Task: estimate the harmonic transition-state theory on rev-vdW-DF2 result for cleavage of H from the cyclic adsorbate cyclo[C(CH(CH3)2)CH2CH2CH(CH3)CHCH]*, leaving cyclo[C(CH(CH3)2)CH2CH2C(CH3)CHCH]* and H*, on Ru(10-15) (remark: this method missed its lab check on barriers).
Answer: log10 of the forward rate constant in s⁻¹ (200 °C) 11.8, log10 of the forward rate constant in s⁻¹ (300 °C) 12.1, log10 of the forward rate constant in s⁻¹ (400 °C) 12.3 and log10 of the backward rate constant in s⁻¹ (300 °C, per site at unit coverages) 6.7

Task: estimate the harmonic transition-state theory on RPBE//rev-vdW-DF2 result for the reaction CH3CH(CH3)NC(CH3)NC(CH2)CH3* → CH3CH(CH3)NC(CH3)NC(CH)CH3* + H* on Co/Si-terminated CoSi(100).
Answer: log10 of the forward rate constant in s⁻¹ (200 °C) -1.8, log10 of the forward rate constant in s⁻¹ (300 °C) 0.7, log10 of the forward rate constant in s⁻¹ (400 °C) 2.5 and log10 of the backward rate constant in s⁻¹ (300 °C, per site at unit coverages) 13.1

Q: What does harmonic transition-state theory on optB88-vdW//rev-vdW-DF2 give for Zn(C2H5)* + H* → Zn* + C2H6* on the Rh(111) surface (remark: the same calculation in rev-vdW-DF2 missed its lab check on barriers; a lower path, on which other bonds change too, may exist)?
A: The log10 of the forward rate constant in s⁻¹ (200 °C, per site at unit coverages) is 0.3, the log10 of the forward rate constant in s⁻¹ (300 °C, per site at unit coverages) is 2.4, the log10 of the forward rate constant in s⁻¹ (400 °C, per site at unit coverages) is 4.0 and the log10 of the backward rate constant in s⁻¹ (300 °C, per site at unit coverages) is 0.7.

Q: What does harmonic transition-state theory on RPBE//rev-vdW-DF2 give for the reaction Mo((CH3)3CN)(N(CH3)2)* → Mo((CH3)3CN)* + N(CH3)2* on Mo(111)?
A: The log10 of the forward rate constant in s⁻¹ (200 °C) is 6.0, the log10 of the forward rate constant in s⁻¹ (300 °C) is 7.2, the log10 of the forward rate constant in s⁻¹ (400 °C) is 8.1 and the log10 of the backward rate constant in s⁻¹ (300 °C, per site at unit coverages) is 11.1.

Task: estimate the harmonic transition-state theory on r²SCAN+rVV10//rev-vdW-DF2 result for the reaction H2* → 2 H* on Mo/N-terminated β-Mo2N(001) (remark: the same calculation in rev-vdW-DF2 missed its lab check on barriers).
Answer: log10 of the forward rate constant in s⁻¹ (200 °C) 12.5, log10 of the forward rate constant in s⁻¹ (300 °C) 12.7, log10 of the forward rate constant in s⁻¹ (400 °C) 12.8, log10 of the backward rate constant in s⁻¹ (300 °C, per site at unit coverages) 8.7 and log10 of the reaction probability per collision from the gas (300 °C) 0.0

Task: estimate the harmonic transition-state theory on r²SCAN+rVV10//rev-vdW-DF2 result for the surface reaction TiBr4* + AlH2* → AlH2Br* + TiBr3* on the Al-terminated γ-TiAl(110) surface (remark: the same calculation in rev-vdW-DF2 missed its lab check on barriers; the slab's lower magnetic state isn't used).
Answer: log10 of the forward rate constant in s⁻¹ (200 °C, per site at unit coverages) 9.8, log10 of the forward rate constant in s⁻¹ (300 °C, per site at unit coverages) 10.3 and log10 of the forward rate constant in s⁻¹ (400 °C, per site at unit coverages) 10.7

Task: estimate the harmonic transition-state theory on optB88-vdW//rev-vdW-DF2 result for the splitting of COOH* into CO* and OH* on the tetragonal MoSi2(112) surface with silicon as the outermost layer (remark: the same calculation in rev-vdW-DF2 missed its lab check on barriers).
Answer: log10 of the forward rate constant in s⁻¹ (200 °C) 7.6, log10 of the forward rate constant in s⁻¹ (300 °C) 8.8, log10 of the forward rate constant in s⁻¹ (400 °C) 9.6 and log10 of the backward rate constant in s⁻¹ (300 °C, per site at unit coverages) -0.7

Task: estimate the harmonic transition-state theory on rev-vdW-DF2 result for the elementary step *SiBrI → *SiI + *Br on the Si/Ti-terminated (131) facet of TiSi2 (C54 structure, a < b < c) (remark: this method missed its lab check on barriers; a bond is so stretched that an adsorbate may be little more than its pieces; the barrier may be far too high, as the path may not begin at the reactant's lowest pose; the saddle is mainly another motion than the bond's breaking).
Answer: log10 of the forward rate constant in s⁻¹ (200 °C) 3.6, log10 of the forward rate constant in s⁻¹ (300 °C) 5.2 and log10 of the forward rate constant in s⁻¹ (400 °C) 6.3

Q: What does harmonic transition-state theory on optB88-vdW//rev-vdW-DF2 give for the reaction AlH2* + CuI* → AlH2I* + Cu* on Cu(111) (remark: the same calculation in rev-vdW-DF2 missed its lab check on barriers; close to its periodic image, so may depend on the cell's size; a lower minimum lies just before the saddle)?
A: The log10 of the forward rate constant in s⁻¹ (200 °C, per site at unit coverages) is 12.8, the log10 of the forward rate constant in s⁻¹ (300 °C, per site at unit coverages) is 12.7 and the log10 of the forward rate constant in s⁻¹ (400 °C, per site at unit coverages) is 12.6.

Q: What does harmonic transition-state theory on r²SCAN+rVV10//rev-vdW-DF2 give for Al(CH3)2* + RuCl2(CO)3* → Al(CH3)2Cl* + RuCl(CO)3* on RuAl(100) (Al termination) (remark: the same calculation in rev-vdW-DF2 missed its lab check on barriers; close to its periodic image, so may depend on the cell's size; no saddle, as the path falls straight to the products)?
A: The log10 of the forward rate constant in s⁻¹ (200 °C, per site at unit coverages) is 12.7, the log10 of the forward rate constant in s⁻¹ (300 °C, per site at unit coverages) is 12.6, the log10 of the forward rate constant in s⁻¹ (400 °C, per site at unit coverages) is 12.6 and the log10 of the backward rate constant in s⁻¹ (300 °C, per site at unit coverages) is 2.0.

Task: estimate the harmonic transition-state theory on r²SCAN+rVV10//rev-vdW-DF2 result for CH3N(CH3)CH2C(CH3)O* ⟶ CH3N(CH3)CHC(CH3)O* + H* at the Ni-terminated (100) facet of δ-phase Ni2Si (lattice constants b < a < c) (remark: the same calculation in rev-vdW-DF2 missed its lab check on barriers).
Answer: log10 of the forward rate constant in s⁻¹ (200 °C) 6.2, log10 of the forward rate constant in s⁻¹ (300 °C) 7.6, log10 of the forward rate constant in s⁻¹ (400 °C) 8.6, log10 of the backward rate constant in s⁻¹ (300 °C, per site at unit coverages) 6.3 and log10 of the reaction probability per collision from the gas (300 °C) 0.0

Q: What does harmonic transition-state theory on r²SCAN+rVV10//rev-vdW-DF2 give for the reaction Ta((CH3)3CN)(N(CH3)2)(NH)* → Ta((CH3)3CN)(N(CH3)2)N* + H* on N-terminated ε-TaN(10-11) (remark: the same calculation in rev-vdW-DF2 missed its lab check on barriers)?
A: The log10 of the forward rate constant in s⁻¹ (200 °C) is 2.7, the log10 of the forward rate constant in s⁻¹ (300 °C) is 4.4, the log10 of the forward rate constant in s⁻¹ (400 °C) is 5.5 and the log10 of the backward rate constant in s⁻¹ (300 °C, per site at unit coverages) is -0.9.